DFT (PBEsol) gives Ba2AuSe (barium gold selenide) [Pmmn, No. 59] a bulk modulus B of 34 GPa.
MACE-MPA-0 (machine-learned potential) gives intermetallic Ti5WMn4 [P4/mmm, No. 123] a bulk modulus B of 165 GPa.